Computed values

| Crystal | Space group | System | Functional | Remark | Result |
|---|---|---|---|---|---|
| Co4SnSe8 | F-43m | - | r2SCAN meta-GGA | - | m* (hole polaron) 5.9 m0 |
| O2Po | Fm-3m | interstitial oxygen (O_i), in the growth that favours it most | r2SCAN with HSE06 band edges | further charges may be stable | ΔEf(q = +4) with the Fermi energy at the VBM -0.67 eV; ΔEf(q = +3) with the Fermi energy at the VBM 0.17 eV; ΔEf(q = +2) with the Fermi energy at the VBM 0.85 eV |
| Ba2Ge4PtZn3 | P-4m2 | - | r2SCAN meta-GGA | - | Vzz(Pt) 2.59 ×10²¹ V/m²; asymmetry parameter of the electric field gradient at Pt 0.00 |
| AuGaLa2Rh | P2_1/m | gold-197 Mössbauer spectra | r2SCAN meta-GGA | - | Au quadrupole splitting 1.83 mm/s; Vzz(Au) 17.1 ×10²¹ V/m²; asymmetry parameter of the electric field gradient at Au 0.19 |
| EuPt4Ag | F-43m | - | r2SCAN meta-GGA | - | Vzz(Pt) -20.8 ×10²¹ V/m²; asymmetry parameter of the electric field gradient at Pt 0.00 |
| a-ScO1.29N0.14 gate dielectric on Si | - | - | r2SCAN meta-GGA | a learned potential made the glass; this method failed its lab check | mass density of the insulator 3.642 g/cm^3; electronic contribution to the insulator's dielectric constant 4.440 |
| Ti2AuAl3 | P63/mmc | - | r2SCAN meta-GGA | - | unsigned quadrupole coupling constant (QCC) of Au 49.7 MHz; highest-frequency Au NQR line 24.8 MHz |
| IrPdTe4 | P2/m | - | r2SCAN+rVV10 | - | Vzz(Ir) 9.55 ×10²¹ V/m²; asymmetry parameter of the electric field gradient at Ir 0.17 |
| Al2B2O7Sr | R-3c | at 300 K | r2SCAN meta-GGA | - | % of heat-carrying phonon scattering from 4ph processes 12; percentage of lattice thermal conductivity from wave-like tunnelling 17 |
| Ni3PtRu | P-1 | - | r2SCAN with spin–orbit coupling | - | MCA constant 1.70 MJ/m³; magnetocrystalline energy 0.16 meV per magnetic atom; μ₀H_K 6.4 T; magnetic hardness parameter κ 2.20; theoretical maximum energy product 88 kJ/m³ |
| CsAlH2 | Cmcm | - | r2SCAN shifted to the HSE06 gap | - | α_direct at λ = 589 nm 12 per μm |
| a-Ti0.9Y0.1O1.19N0.51 gate dielectric on SiGe3 | - | - | r2SCAN with hybrid band edges | a learned potential made the glass; this method failed its lab check | conduction band offset of the insulator with respect to the semiconductor 0.53 eV |
| Ca3La | P4/nmm | - | r2SCAN meta-GGA | - | mean Ca Bader volume 39.2 Å^3; mean La Bader volume 50.4 Å^3 |
| GeIrMg | P-62m | iridium-193 Mössbauer spectra | r2SCAN meta-GGA | - | Ir quadrupole splitting 3.19 mm/s; Vzz(Ir) 20.7 ×10²¹ V/m²; asymmetry parameter of the electric field gradient at Ir 0.01 |
| AsLa4N2 | Cmcm | - | r2SCAN meta-GGA | - | asymmetry parameter of the electric field gradient at N 0.09 |
| RaAc2MnS5 | I4/mcm | - | r2SCAN with spin–orbit coupling | - | local orbital moment on Mn for spin quantisation along the c axis 0.007 μB; local orbital moment on Mn for spin quantisation along the a axis 0.008 μB |
| MgSnN2 | I-42d | Co on Sn's site | r2SCAN with HSE06 band edges | - | zero-phonon energy for electron capture at a centre of charge +2 1.82 eV; dFC (electron capture, initial charge state +2) 0.30 eV; mean phonon energy ħω for electron capture at q = +2 78 meV; PL peak position for radiative electron capture by the +2 charge state 1.52 eV; emission bandwidth at 300 K for electron capture by a center of charge +2 0.38 eV |
| FeMoO7V | P-1 | at 300 K | r2SCAN+U | - | κL ∥ a (within one 100 nm grain) 2.3 W/m·K; lattice thermal conductivity along the b axis within a single 100 nm grain 1.3 W/m·K; intragranular κ_lat along the c axis (grain size 100 nm) 1.8 W/m·K |
| K2C4O2S2·2H2O | P2_1/c | - | r2SCAN+rVV10 and r2SCAN | - | polaron effective mass m*p (electron) 1.8 m0 |
| La2N2Zn | I4/mmm | - | r2SCAN meta-GGA | - | fraction of daylight transmitted by a 10-nm-thick film 49 % |
| Cd3Se4TeZn2 | Imm2 | - | r2SCAN+rVV10 | - | Cd root mean square displacement (1D RMSD) at 298 K 0.149 Å; Zn root mean square displacement (1D RMSD) at 298 K 0.126 Å; Te root mean square displacement (1D RMSD) at 298 K 0.138 Å; Se root mean square displacement (1D RMSD) at 298 K 0.118 Å |
| AuCl4Li | C2/c | - | r2SCAN meta-GGA | - | unsigned quadrupole coupling constant (QCC) of Au 20.5 MHz; highest-frequency Au NQR line 10.6 MHz |
| FePd2Pt | P4/mmm | - | r2SCAN meta-GGA | - | asymmetry parameter of the electric field gradient at Pd 0.19 |
| Co4Sc5Sn | P4/mmm | - | r2SCAN with spin–orbit coupling | - | local orbital moment on Sn for spin quantisation along the c axis -0.002 μB; local orbital moment on Sn for spin quantisation along the a axis -0.003 μB |